Calculated properties

Formula	Symmetry	Case	Method	Remark	Result
AlZnSbTe	Pmc21, orthorhombic	temperature: 300	Boltzmann equation in r2SCAN	-	mean lattice thermal conductivity at 300 K by the Boltzmann equation in r2SCAN 12.24 W/(m K); lattice thermal conductivity in its worst direction at 300 K by the Boltzmann equation in r2SCAN 11.77 W/(m K); ratio of the best direction's lattice thermal conductivity to the worst's at 300 K by the Boltzmann equation in r2SCAN 1.11; mean width of the phonons, as a share of their frequency, in r2SCAN at 300 K 0.7 %
Cu3BaAs2	C2/m, monoclinic	-	Meep, on r2SCAN	-	wire-grid extinction ratio at 365 nm 24.0 dB; wire-grid transmittance at 365 nm 66 %
Na3B3As2O9	P21/c, monoclinic	-	r2SCANh, of the electrons alone, at long wavelengths	-	birefringence 0.215; refractive index 1.693
Be2GeSiAs4	I-4	-	DD-r2SCANH with spin-orbit coupling	-	calculated band gap 1.19 eV
Ti5CuBi3	P63/mcm	-	r²SCAN	-	spin polarisation of the current, negative for the minority spin 0.00 %; lowest plasma frequency of any direction 2.14 eV; highest plasma frequency of any direction 3.08 eV; resistivity times mean free path 23.8 10⁻¹⁶ Ω m²; resistivity times mean free path, along the best axis 15.6 10⁻¹⁶ Ω m²; resistivity times mean free path, along the worst axis 32.2 10⁻¹⁶ Ω m²
ZrAg2Cs2Se4	P42/mcm, tetragonal	temperature: 300	Boltzmann equation in r2SCAN+rVV10	-	mean lattice thermal conductivity in r2SCAN with dispersion forces at 300 K 0.814 W/(m K); lattice thermal conductivity in its worst direction at 300 K by the Boltzmann equation in r2SCAN 0.58 W/(m K); ratio of the best direction's lattice thermal conductivity to the worst's at 300 K by the Boltzmann equation in r2SCAN 1.61; mean width of the phonons, as a share of their frequency, at 300 K by the Boltzmann equation in r2SCAN 3.88 %; share of the lattice thermal conductivity that is tunnelling between modes at 300 K by the Boltzmann equation in r2SCAN 11.00 %
copper(I) vanadate (Cu3VO4)	I-42m, tetragonal	-	r2SCAN+U	-	volume 11.7 Å³/atom
Zn5Se4S	R3m, rhombohedral	-	optB86b-vdW	-	energy of formation -0.71 eV/atom
tetraarsenic tetrasulfide (As4S4)	C2/c, monoclinic	(102) face	r2SCAN+rVV10	-	surface energy 0.19 J/m2
Al2Zn3Te6(101) surface	C2, monoclinic	-	r2SCAN+rVV10	-	ionization energy 4.99 eV
LaSr3Si8	P-4m2, tetragonal	-	r²SCAN	-	net moment 0.00 μB/atom
ZnSrSi	P63/mmc, hexagonal	-	r²SCAN	-	net moment 0.00 μB/atom
AlZnPS(102) surface	Pmm2, orthorhombic	-	r2SCAN+rVV10	may be polar	surface energy 1.08 J/m2
FeSb3O7	P21, monoclinic	-	HSE06	-	calculated band gap 2.57 eV
In3Au3Sr	Pmmn, orthorhombic	-	r²SCAN	-	volume 23.4 Å³/atom
Ga3SiCN3	Pm, monoclinic	-	r²SCAN	-	energy of formation -0.59 eV/atom